Computed values

rhombohedral LiTaO3(11-20)/fcc Rh(110) by r2SCAN+rVV10 (remark: an idealized interface; this method failed its lab check) -> clamped-ion inverse interface capacitance -1.4 m²/F, interface contribution to EOT (frozen ions) -0.5 Å
InPt gate on a-HfSiO4 by DFT-r2SCAN (remark: a learned potential made the glass; this method failed a lab check: effective work function on HfO₂) -> metal gate effective work function 4.307 eV
B2 YAg(110)/cubic YPd3(110) by r2SCAN+rVV10 -> work of separation (WoS) 3.55 J m-2, shortest film–substrate distance 2.67 Å, contact potential difference -1.03 eV
cubic YSb(100)/hexagonal ZnO(10-10) by r2SCAN+rVV10 (remark: this method failed a lab check: work of separation) -> work of separation (WoS) 1.19 J m-2